boron-assisted abstraction IrF<sub>6</sub>* + B* → IrF<sub>5</sub>* + BF* on Ir(111) precovered with 21.3 B per nm², 1.03 nm² surface supercell by harmonic transition-state theory on r²SCAN+rVV10//rev-vdW-DF2 (remark: the same calculation in rev-vdW-DF2 missed its lab check on clean surfaces' barriers; the surface itself rearranges; an adsorbed state may be short-lived; the search may have missed a lower arrangement of the layer; the barrier may be too low, as DFT didn't follow the whole path; only an estimate, as no saddle converged; may be too fast, as any rise to the separated fragments isn't counted) -> lg(k<sub>f</sub>/s⁻¹) at 200 °C, site-normalised, unit coverages -0.8, lg(k<sub>f</sub>/s⁻¹) at 300 °C, site-normalised, unit coverages 1.5, lg(k<sub>f</sub>/s⁻¹) at 400 °C, site-normalised, unit coverages 3.1
CHCHCCHCH_ads → CHCHCCHC_ads + H_ads on aluminum-terminated NiAl(100) by harmonic transition-state theory on RPBE//rev-vdW-DF2 -> lg(k<sub>fwd</sub>/s⁻¹) at 200 °C -9.5, lg(k<sub>fwd</sub>/s⁻¹) at 300 °C -5.5, lg(k<sub>fwd</sub>/s⁻¹) at 400 °C -2.7, log10 of the reverse rate constant in s⁻¹ at 300 °C, per site at unit coverages 2.0
reaction of adsorbed ZrBr<sub>4</sub> with adsorbed AlH<sub>3</sub> to adsorbed AlH<sub>3</sub>Br and adsorbed ZrBr<sub>3</sub> on Al-terminated D0₂₃-ZrAl<sub>3</sub>(110) by harmonic transition-state theory on optB88-vdW//rev-vdW-DF2 (remark: the same calculation in rev-vdW-DF2 missed its lab check on barriers; the barrier may be too low, as DFT didn't follow the whole path; a much lower path may exist) -> lg(k<sub>f</sub>/s⁻¹) at 200 °C, site-normalised, unit coverages -3.0, lg(k<sub>f</sub>/s⁻¹) at 300 °C, site-normalised, unit coverages -0.2, lg(k<sub>f</sub>/s⁻¹) at 400 °C, site-normalised, unit coverages 1.7, log10 of the reverse rate constant in s⁻¹ at 300 °C, per site at unit coverages 5.4
H<sub>2</sub>O* → OH* + H* on Mo(321) already carrying 6.3 × 10¹⁴ I adatoms/cm², 1.11 nm² surface supercell by harmonic transition-state theory on r²SCAN+rVV10//rev-vdW-DF2 (remark: the same calculation in rev-vdW-DF2 missed its lab check on clean surfaces' barriers) -> lg(k<sub>fwd</sub>/s⁻¹) at 200 °C 9.3, lg(k<sub>fwd</sub>/s⁻¹) at 300 °C 9.8, lg(k<sub>fwd</sub>/s⁻¹) at 400 °C 10.2, log10 of the reverse rate constant in s⁻¹ at 300 °C, per site at unit coverages -1.8
reaction Rh(C2H4)2(Cp)* → Rh(cyclo[CCHCHCHCH])(C2H4)2* + H* on Rh(100) by harmonic transition-state theory on r²SCAN+rVV10//rev-vdW-DF2 (remark: the same calculation in rev-vdW-DF2 missed its lab check on barriers; an adsorbate's ring lies on the surface, and has nearly left its metal; the barrier may be far too high, as the path may not begin at the reactant's lowest pose) -> lg(k<sub>fwd</sub>/s⁻¹) at 200 °C 10.0, lg(k<sub>fwd</sub>/s⁻¹) at 300 °C 10.4, lg(k<sub>fwd</sub>/s⁻¹) at 400 °C 10.7, log10 of the reverse rate constant in s⁻¹ at 300 °C, per site at unit coverages 3.8
CoH(PF<sub>3</sub>)<sub>4</sub>* → CoH(PF<sub>3</sub>)<sub>3</sub>* + PF<sub>3</sub>* on Cl-precovered, Si-terminated CoSi<sub>2</sub>(111) (5.4 Cl/nm²), 1.49 nm² surface supercell by harmonic transition-state theory on RPBE//rev-vdW-DF2 (remark: the barrier may be too high, as the path starts above the reactants' lowest state; only an estimate, as no saddle converged; may be too fast, as any rise to the separated fragments isn't counted; the reactant is unbound in this method, so this means little) -> lg(k<sub>fwd</sub>/s⁻¹) at 200 °C -16.0, lg(k<sub>fwd</sub>/s⁻¹) at 300 °C -10.9, lg(k<sub>fwd</sub>/s⁻¹) at 400 °C -7.4
reaction Ru(MeCp)2* → Ru(cyclo[C(CH2)CHCHCHCH])(MeCp)* + H* on Ru(0001) precovered with 10.1 H per nm², 1.59 nm² surface supercell by harmonic transition-state theory on r²SCAN+rVV10//rev-vdW-DF2 (remark: the same calculation in rev-vdW-DF2 missed its lab check on clean surfaces' barriers; the search may have missed a lower arrangement of the layer; may be too fast, as any rise to the separated fragments isn't counted) -> lg(k<sub>fwd</sub>/s⁻¹) at 200 °C 8.4, lg(k<sub>fwd</sub>/s⁻¹) at 300 °C 9.2, lg(k<sub>fwd</sub>/s⁻¹) at 400 °C 9.8
reaction Ti(N(CH3)2)3(Cp)* → Ti(N(CH3)2)3* + (Cp)* on Si-terminated C54-TiSi2(111) precovered with 3.3 N(CH3)2 per nm², 1.82 nm² surface supercell by harmonic transition-state theory on RPBE//rev-vdW-DF2 (remark: may be too fast, as any rise to the separated fragments isn't counted; the reactant is unbound in this method, so this means little) -> lg(k<sub>fwd</sub>/s⁻¹) at 200 °C -29.3, lg(k<sub>fwd</sub>/s⁻¹) at 300 °C -22.2, lg(k<sub>fwd</sub>/s⁻¹) at 400 °C -17.2